compound & system & method & remark & result \\
\hline
Ir(111), with a quarter layer of O in fcc hollows (2×2) & Si atom (bonded to 3 H and Cl) of intact adsorbed SiH3Cl, coverage 0.98 per nm² & PBEsol ΔSCF on r2SCAN+rVV10 geometries & its lab check passed, but had no case like this; at best metastable, as a reacted form is lower & Si 2p3/2 binding energy (referenced to the Fermi level, calibrated to one measured line) 101.03 eV \\
clean β-Si3N4(0001) surface & surface Si atom (bonded to 3 N, and to O of the adsorbate; 0.3 Å below the adsorbate-free surface's top heavy atom; Si-N 1.62 to 1.79 Å, Si-adsorbate O 1.75 Å) beside intact adsorbed Si(OEt)4, at a coverage of 0.67/nm² & PBEsol ΔSCF on r2SCAN+rVV10 geometries & its lab check passed, but had no case like this; the surface is metastable, as it has a lower form; partly dissociated, with a bond stretched by over 18% & binding energy Eb of the silicon 2p3/2 level with respect to the vacuum level of the surface without adsorbates (calibrated to one measured line) 107.04 eV; Si 2p3/2 binding energy shift relative to the substrate peak 0.32 eV \\
clean (001)-oriented C54 TiSi2 surface & Si atom (in CH3Cl2Si; bonded to C and 2 Cl, and to Si of the surface) of reacted SiMeCl3 (split into CH3Cl2Si (on Si and Ti) and Cl (on Ti)), at a coverage of 0.64/nm² & RPBE ΔSCF on r2SCAN+rVV10 geometries & its lab check passed, but had no case like this; the thin slab distorts; the surface is metastable, as it has a lower form; other products may be lower & Si 2p3/2 binding energy (referenced to the Fermi level, calibrated to one measured line) 101.61 eV; Si 2p3/2 binding energy shift relative to the substrate peak 2.53 eV \\
Si(100)-(2×1) with two Cl atoms per dimer, one at each end & surface Si atom (bonded to 3 Si, and to C of the adsorbate; 1.8 Å below the adsorbate-free surface's top heavy atom) beside reacted AlHMe2 (split into CH4AlCl (with Cl from the slab, on Cl) and CH3 (on Si)), at a coverage of 0.85/nm² & PBEsol ΔSCF on r2SCAN+rVV10 geometries & its lab check passed, but had no case like this; other products may be lower & binding energy Eb of the silicon 2p3/2 level with respect to the vacuum level of the surface without adsorbates (calibrated to one measured line) 105.26 eV; Si 2p3/2 binding energy shift relative to the substrate peak 0.25 eV \\
amorphous SiO2 with 2.1 OSiMe3 and 2.1 OH per nm² & surface Si atom (bonded to O and 2 C, and to O of the adsorbate; 1.8 Å below the adsorbate-free surface's top heavy atom) beside reacted O3 (turned into CH3O3 (with CH3 from the slab, on Si)), coverage 0.69 per nm² & HSE06 ΔSCF on r2SCAN+rVV10 geometries & its lab check passed, but had no case like this; one small patch, and a learned potential made the glass; the surface is metastable, as it has a lower form; other products may be lower & binding energy Eb of the silicon 2p3/2 level with respect to the vacuum level of the surface without adsorbates (calibrated to one measured line) 106.45 eV; Si 2p3/2 binding energy shift relative to the substrate peak -1.97 eV \\
pristine NiSi(010) in the Pnma setting with b as the smallest lattice parameter & surface Si atom (bonded to 4 Ni and Si, and to O of the adsorbate; 0.1 Å above the adsorbate-free surface's top heavy atom; one of 2 alike) beside intact adsorbed SO2, at a coverage of 0.89/nm² & RPBE ΔSCF on r2SCAN+rVV10 geometries & its lab check passed, but had no case like this; the thin slab distorts; the surface is metastable, as it has a lower form & Si 2p3/2 binding energy (referenced to the Fermi level, calibrated to one measured line) 99.91 eV; Si 2p3/2 binding energy shift relative to the substrate peak 0.23 eV \\
clean CoSi2(111) surface with Si–Co–Si trilayer termination & surface Si atom (bonded to 3 Co and 3 Si, and to Ta of the adsorbate; level with the adsorbate-free surface's top heavy atom) beside intact adsorbed TaF5, at a coverage of 0.91/nm² & RPBE ΔSCF on r2SCAN+rVV10 geometries & its lab check passed, but had no case like this; partly dissociated, with a bond stretched by over 18% & Si 2p3/2 binding energy (referenced to the Fermi level, calibrated to one measured line) 98.78 eV; Si 2p3/2 binding energy shift relative to the substrate peak -0.72 eV \\
bare, unpassivated (100) TiN & Si atom (in Cl2Si; bonded to 2 Cl, and to N and Ti of the surface) of the adsorbed product of the step SiCl3* → SiCl2* + Cl* (earlier: Si2Cl6 dissociates at its bond to SiCl3; SiCl3 = trichlorosilyl), at a coverage of 0.86/nm² & PBEsol ΔSCF on r2SCAN+rVV10 geometries & its lab check passed, but had no case like this; the program warned about the relaxation's electronic state; the product may have lower forms & Si 2p3/2 binding energy (referenced to the Fermi level, calibrated to one measured line) 101.10 eV \\
pristine copper (111) substrate & Si atom (bonded to 3 H and N, and to 2 Cu of the surface) of intact adsorbed (di-sec-butylamino)silane, at a coverage of 1.14/nm² & r2SCAN ΔSCF on r2SCAN+rVV10 geometries & its lab check passed, but had no case like this & Si 2p3/2 binding energy (referenced to the Fermi level, calibrated to one measured line) 100.49 eV \\
clean 4H-SiC(11-20) surface & surface Si atom (bonded to 3 C, and to N of the adsorbate; level with the adsorbate-free surface's top heavy atom) beside intact adsorbed pyridine, at a coverage of 0.93/nm² & r2SCAN ΔSCF on r2SCAN+rVV10 geometries & - & binding energy Eb of the silicon 2p3/2 level with respect to the vacuum level of the surface without adsorbates (calibrated to one measured line) 105.21 eV; Si 2p3/2 binding energy shift relative to the substrate peak -0.32 eV; Si 2p3/2 initial-state shift vs. the substrate line -0.58 eV; final-state contribution to the Si 2p3/2 core-level shift relative to the substrate peak 0.26 eV \\
(OH + H)/Si0.5Ge0.5(100) (Si–OH and Ge–H on each dimer, alternate sides of the row) & surface Si atom (bonded to 3 Ge, and to F of the adsorbate; 2.7 Å below the adsorbate-free surface's top heavy atom) beside reacted ClF3 (split into Cl (on Si) and 3 × F (on Si)), at a coverage of 0.82/nm² & HSE06 ΔSCF on r2SCAN+rVV10 geometries & one random arrangement of the alloy; other products may be lower & binding energy Eb of the silicon 2p3/2 level with respect to the vacuum level of the surface without adsorbates (calibrated to one measured line) 104.82 eV; Si 2p3/2 binding energy shift relative to the substrate peak 1.08 eV \\
hydroxylated w-ZnO(0001) with a bridging OH coverage of 5.6 nm⁻² & Si atom (in SiH3; bonded to 3 H, and to O of the surface) of reacted SiH4 (split into SiH3 (on O) and H (on Zn)), at a coverage of 0.92/nm² & PBEsol ΔSCF on r2SCAN+rVV10 geometries & its lab check passed, but had no case like this; the slab has an unscreened polarization field; the slab's own field lowers the top's lines by roughly 0.2 eV against the substrate's; other products may be lower & binding energy Eb of the silicon 2p3/2 level with respect to the vacuum level of the surface without adsorbates (calibrated to one measured line) 103.86 eV \\
OH-terminated amorphous HfO2 (6.7 OH nm⁻²) & Si atom (in SiH3; bonded to 3 H, and to O of the surface) of reacted SiH3Cl (split into SiH3 (on O) and Cl (on Hf)), at a coverage of 0.84/nm² & r2SCAN ΔSCF on r2SCAN+rVV10 geometries & its lab check passed, but had no case like this; one small patch, and a learned potential made the glass; other products may be lower & binding energy Eb of the silicon 2p3/2 level with respect to the vacuum level of the surface without adsorbates (calibrated to one measured line) 105.84 eV \\
hydroxylated monoclinic ZrO2(-111), with 4.5 bridging OH per nm² & Si atom (bonded to 3 O and C) of intact adsorbed (3-aminopropyl)triethoxysilane, coverage 0.75 per nm² & PBEsol ΔSCF on r2SCAN+rVV10 geometries & its lab check passed, but had no case like this; a bond of the surface opens & binding energy Eb of the silicon 2p3/2 level with respect to the vacuum level of the surface without adsorbates (calibrated to one measured line) 106.95 eV \\
bare (101) surface of anatase TiO2 & Si atom (bonded to O and 3 C) of intact adsorbed SiMe3(OMe), at a coverage of 0.86/nm² & PBEsol ΔSCF on r2SCAN+rVV10 geometries & its lab check passed, but had no case like this & binding energy Eb of the silicon 2p3/2 level with respect to the vacuum level of the surface without adsorbates (calibrated to one measured line) 106.63 eV \\
structurally distorted (100)-oriented cubic TaN with a bare surface & Si atom (bonded to 3 H and Si) of intact adsorbed Si2H6, at a coverage of 0.65/nm² & RPBE ΔSCF on r2SCAN+rVV10 geometries & its lab check passed, but had no case like this; the thin slab distorts; the surface is metastable, as it has a lower form; the slab is probably too thin, so it may be 0.4 eV off; at best metastable, as a reacted form is lower & Si 2p3/2 binding energy (referenced to the Fermi level, calibrated to one measured line) 100.66 eV \\
bare, unpassivated (10-10) GaN & Si atom (bonded to 3 C and Cl) of intact adsorbed SiMe3Cl, at a coverage of 1.01/nm² & r2SCAN ΔSCF on r2SCAN+rVV10 geometries & its lab check passed, but had no case like this; at best metastable, as a reacted form is lower & binding energy Eb of the silicon 2p3/2 level with respect to the vacuum level of the surface without adsorbates (calibrated to one measured line) 106.79 eV \\
bare bixbyite In2O3(111) & Si atom (in Cl3Si; bonded to 3 Cl, and to O of the surface) of reacted SiCl4 (split into Cl3Si (on O) and Cl (on In)), coverage 0.56 per nm² & PBEsol ΔSCF on r2SCAN+rVV10 geometries & its lab check passed, but had no case like this; other products may be lower & binding energy Eb of the silicon 2p3/2 level with respect to the vacuum level of the surface without adsorbates (calibrated to one measured line) 108.57 eV \\